Calculated properties

A Sb_Te center (site 3 of 3) in Mo2SeTe3 (P3m1, trigonal) (1 in 12) was studied in r²SCAN+rVV10 (remark: doubtful: it includes the strain energy of another functional's geometry), where its substitution energy E_sub equals 1.21 eV. RuIr2NiAl4 (R-3m, rhombohedral) was studied in LAK (remark: doubtful), where its DOS within ~0.4 eV of EF equals 0.353 states/eV per atom. the (001) Si-I surface (21.7 Å film, hydrogen-capped) was studied in PW91, where its electron affinity χ equals 4.04 eV. Within PBE+D3(BJ), Br substituting for Se in InGaSeTe (R3m) (under -2.4% of biaxial strain in the (0001) plane (on the ordered crystal's own axes), 1 in 7) (remark: doubtful) is found to have a substitution energy E_sub of 0.40 eV. Within PBE+D4, a neutral V_O center (next to 4 Mg and 2 Zn) in Mg5Zn2O7 (C2/m, monoclinic) (42-atom cell, from the pure elements) (remark: doubtful: it includes the strain energy of another functional's geometry) is found to have an E_form of 5.55 eV. the (100) BaTe3 surface (P-421m, tetragonal) (15.8 Å film) was studied in DFT-PBEsol, where its electron affinity χ equals 4.09 eV. Within MACE-MPA-0 (machine-learned potential), a Sn_In center in InN (F-43m, cubic) (1 in 16) is found to have a substitution energy E_sub of 0.26 eV. Within DFT-r2SCAN, the (11-20) TaMoCN surface (P3m1, trigonal) (5.9 Å film) is found to have a DOS within ~0.2 eV of EF of 0.361 states/eV per atom. Within PET-OMat-S (machine-learned potential), Zr substituting for Hf in SrHfO3 (Pnma) (1 in 8) is found to have a substitution energy E_sub of 0.45 eV. Within RPBE, InScAl2O6 (P21/c) (remark: doubtful: it includes the strain energy of another functional's geometry) is found to have an E_form of -2.42 eV/atom. The (001) surface of InTe (Fm-3m) (9.4 Å film) was studied in rVV10, where its work function Φ equals 4.77 eV. Ga6P3Sb2As (C2, monoclinic) was studied in DFT-PBE, where its E_form equals -0.27 eV/atom. the (11-20) HfZrN2 surface (P-6m2, hexagonal) (6.3 Å film) was studied in vdW-DF-C09, where its DOS within ~0.2 eV of EF equals 0.564 states/eV per atom. ThPt2 (Fd-3m, cubic) was studied in AM05, where its DOS within ~0.4 eV of EF equals 0.756 states/eV per atom. the (10-10) TiNbC2 surface (R-3m, rhombohedral) (4.5 Å film) was studied in DFT-PBE, where its surface energy per unit area equals 3.88 J/m^2. A neutral S vacancy (site 4 of 5) in Zn6S5Se (P3m1) (36-atom cell, from the pure elements) was studied in DFT-PBE (remark: doubtful: it includes the strain energy of another functional's geometry), where its E_form equals 3.21 eV. A neutral Si_Pb center (site 1 of 2) in Pb6SiO8 (P63mc, hexagonal) (30-atom cell) was studied in HSE06@PBE, where its theoretical widest band gap in the vicinity of the Fermi level equals 2.237 eV and its theoretical energy separation between the highest filled and lowest empty states equals 2.237 eV. A (010) film of YScInN3 (about 7 Å thick (on the ordered crystal's own axes), with Lu for the outermost Y) was studied in RPBE, where its electron affinity χ equals 2.64 eV. A P_Se center in ZrSSe (Imma, orthorhombic) (1 in 8) was studied in DFT-r2SCAN, where its a equals 7.384 Å, its cell parameter along the b axis equals 7.630 Å, its length of lattice vector c equals 10.64 Å, its avg. dopant–NN distance (3 neighbors) equals 2.581 Å and its volume change per atom equals -1.027 %. A neutral P_Cu center in MgCuP (Pnma, orthorhombic) (24-atom cell) was studied in DFT-PBEsol, where its average outward displacement of the defect's nearest neighbors equals 0.131 Å and its maximum host-atom displacement Δr_max equals 0.522 Å. A Li_Mg center (13-fold site) in MgAl (P2/m, monoclinic) (5.56% Li) was studied in DFT-PBEsol, where its a equals 5.036 Å, its cell parameter along the b axis equals 3.054 Å, its length of lattice vector c equals 7.562 Å, its avg. dopant–NN distance (13 neighbors) equals 3.065 Å and its volume change per atom equals -0.493 %. PtCuAl3 (P-3m1, trigonal) was studied in DFT-PBE, where its a equals 4.241 Å and its length of lattice vector c equals 10.14 Å. Within DFT-PBE, SiGe (P63mc) is found to have a V/N of 21.9 Å³/atom. Li3AlGa2O6 (C2/m, monoclinic) was studied in DFT-PBEsol, where its longitudinal wave speed cL in a polycrystal equals 7.493 km/s, its transverse wave speed cT in a polycrystalline solid equals 4.401 km/s and its Debye temperature derived from elastic moduli equals 709.0 K.